Simulation summary

| formula | space group | case | theory | remark | result |
|---|---|---|---|---|---|
| α-PbO2-type GeO2 | - | +3.6% shear strain between [001] and [010] | r²SCAN | - | min. optical phonon freq. at Γ (imag. as negative) 189.5 cm^-1 |
| cubic Na3NbSe4 | I-43m, No. 217 | - | PET-OMat-S (machine-learned potential) | - | min. optical phonon freq. at Γ (imag. as negative) 44.50 cm^-1 |
| tetragonal MgNb2Ni3 | P4/mmm, No. 123 | +0.8% biaxial strain in the (001) plane | HSEsol | - | min. optical phonon freq. at Γ (imag. as negative) 96.78 cm^-1 |
| rhombohedral Sn3Ge11 | R3m, No. 160 | - | GGA-PBEsol | metallic, and in good metals electrons carry most of the heat; the lattice part leaves out scattering by electrons, so may be too high | min. optical phonon freq. at Γ (imag. as negative) 29.52 cm^-1; direction-averaged lattice contribution to the thermal conductivity at 300 K 17.36 W/mK; in-plane (⊥ c) lattice thermal conductivity at 300 K 19.27 W/mK; phonon thermal conductivity along the c-axis at 300 K 13.53 W/mK; average lattice thermal conductivity of the isotopically pure crystal at 300 K 18.71 W/mK |
| CuLa2N2 | I4/mmm | - | PET-MAD-S 1.6 (machine-learned potential) | - | min. optical phonon freq. at Γ (imag. as negative) 107.8 cm^-1 |
| trigonal Pb5SnTe6 | P-3m1, No. 164 | - | PET-MAD-S 1.6 (machine-learned potential) | - | min. optical phonon freq. at Γ (imag. as negative) 25.17 cm^-1 |
| SiSH2 | Cm | - | r2SCAN+rVV10 | - | min. optical phonon freq. at Γ (imag. as negative) 83.54 cm^-1 |
| monoclinic TiSnPtSe6 | Cm, No. 8 | - | MACE-MPA-0+D3(BJ) (machine-learned potential) | - | min. optical phonon freq. at Γ (imag. as negative) 47.32 cm^-1 |